formula	space group	method	result
Zr3Ti3CoSeS	P-6	MACE-MPA-0 (machine-learned potential)	elastic tensor component C$_{44}$ 79.15 GPa; isotropic Poisson ratio (VRH) 0.322; polycrystalline longitudinal sound velocity 5.881 km/s; polycrystalline transverse sound velocity 3.014 km/s; θ$_{D}$ from the mean sound velocity 392.3 K
Lu$_{3}$Zn$_{4}$Si$_{2}$	P$\bar{6}$2m	PET-OMAD-S (machine-learned potential)	elastic tensor component C$_{44}$ 76.58 GPa; isotropic Poisson ratio (VRH) 0.241; polycrystalline longitudinal sound velocity 4.349 km/s; polycrystalline transverse sound velocity 2.541 km/s; θ$_{D}$ from the mean sound velocity 323.6 K
Mo3Co2Cu3	R32	MACE-MPA-0 (machine-learned potential)	elastic tensor component C$_{44}$ 85.96 GPa; isotropic Poisson ratio (VRH) 0.364; polycrystalline longitudinal sound velocity 5.778 km/s; polycrystalline transverse sound velocity 2.669 km/s; θ$_{D}$ from the mean sound velocity 377.8 K
Ga3Al5As3Sb5	R3m	DFT-PBEsol	elastic tensor component C$_{44}$ 28.51 GPa; isotropic Poisson ratio (VRH) 0.270; Vickers hardness H$_{V}$ from an empirical formula 4.747 GPa; polycrystalline longitudinal sound velocity 4.659 km/s; polycrystalline transverse sound velocity 2.615 km/s; θ$_{D}$ from the mean sound velocity 290.3 K
NbMoAl$_{6}$	P4/mmm	MACE-MPA-0 (machine-learned potential)	elastic tensor component C$_{44}$ 122.3 GPa; isotropic Poisson ratio (VRH) 0.234; polycrystalline longitudinal sound velocity 7.793 km/s; polycrystalline transverse sound velocity 4.589 km/s; θ$_{D}$ from the mean sound velocity 613.8 K
Co$_{2}$Ag$_{2}$Cu	I4mm	PET-OMat-S (machine-learned potential)	elastic tensor component C$_{44}$ 56.32 GPa; isotropic Poisson ratio (VRH) 0.363; polycrystalline longitudinal sound velocity 4.194 km/s; polycrystalline transverse sound velocity 1.945 km/s; θ$_{D}$ from the mean sound velocity 271.4 K
MoMn$_{3}$Pd$_{12}$	P4/mmm	SevenNet-0 (machine-learned potential)	elastic tensor component C$_{44}$ 62.30 GPa; isotropic Poisson ratio (VRH) 0.351; polycrystalline longitudinal sound velocity 4.162 km/s; polycrystalline transverse sound velocity 1.996 km/s; θ$_{D}$ from the mean sound velocity 268.8 K
SrPbMo2O8	I-4	MACE-MPA-0 (machine-learned potential)	elastic tensor component C$_{44}$ 25.62 GPa; isotropic Poisson ratio (VRH) 0.333; polycrystalline longitudinal sound velocity 4.311 km/s; polycrystalline transverse sound velocity 2.158 km/s; θ$_{D}$ from the mean sound velocity 288.7 K